Simulation summary

FeMg3Si2O8 (space group Pmc21, orthorhombic), +2.25% uniaxial strain along [010] | GGA-PBEsol | max. atomic spin moment m_s: 3.572 μ_B | strain energy: 3.925 meV per atom | uniaxial stress σ (positive in tension): 5.556 GPa
Ca3ZnO4 (space group P-6m2) | GGA-PBE | lowest optical phonon frequency at Γ (imaginary shown as negative): 102.3 cm-1
A15 Cr3Si, -2.4% biaxial strain in the (111) plane | GGA-PBEsol | calculated band-gap energy: 0.0 eV; vs observed: unstrained Cr3Si (A15, Pm-3n): band gap 0 eV (metallic, no gap)
CaZrSn2Si2 (space group Imm2) | PET-MAD-S 1.6 (machine-learned potential) (remark: doubtful: it relaxed to a cell whose proportions differ from the given one's by over 8%) | heat of formation: -0.2 eV atom⁻¹
Ti2NiCoO6 (space group R3, rhombohedral), +2.4% uniaxial strain along [0001] | GGA-PBEsol (remark: not the ground state) | max. atomic spin moment m_s: 2.389 μ_B | strain energy: 3.475 meV per atom | uniaxial stress σ (positive in tension): 4.752 GPa
pyrite-type PtP2 (space group Pa-3, cubic), +1.5% biaxial strain in the (001) plane | GGA-PBEsol | lowest optical phonon frequency at Γ (imaginary shown as negative): 122.3 cm-1 | mean clamped-ion dielectric constant: 19.51 | isotropically averaged refractive index n(λ → ∞): 4.417
Nb2TaN3 (space group C2/m, monoclinic), at 7.5 GPa | GGA-PBE | lattice parameter a: 5.410 Å | b lattice parameter: 9.243 Å | length of lattice vector c: 5.365 Å | ρ: 10.70 g cm⁻³ | average nearest-neighbour interatomic distance: 2.168 Å | minimum distance from N to its nearest neighbors: 2.148 Å
Ti2TaHfSi4 (space group Pmm2, orthorhombic) | GGA-PBE | volume: 16 Å^3/atom
MnAgKS2 (space group I-4m2, tetragonal) | GGA-PBEsol (remark: not the ground state) | B_0: 34 GPa
NbLuSe6, freestanding sheet | DFT-LDA | electronic density of states near the Fermi level (within about 0.2 eV): 0.248 states/eV per atom
Bi2Ca2Se5 (space group P-3m1, trigonal) | rev-vdW-DF2 | calculated E_g^dir: 0.785 eV
Ti2WHfC4 (space group C2/m, monoclinic), +5.4% shear strain between [100] and [010] | r²SCAN | electronic density of states near the Fermi level (within about 0.2 eV): 0.289 states/eV per atom | strain energy: 22.49 meV per atom | shear component of the stress tensor: 12.51 GPa